| compound | symmetry | functional | Voigt–Reuss–Hill shear modulus [GPa] | Young's modulus (Voigt–Reuss–Hill average) [GPa] | C11 [GPa] | C12 [GPa] | C13 [GPa] | C33 [GPa] |
|---|---|---|---|---|---|---|---|---|
| tetragonal NbVO5 | P4/nmm | PET-MAD-S 1.6 (machine-learned potential) | 44.75 | 112.1 | 226.6 | 47.90 | 47.94 | 63.91 |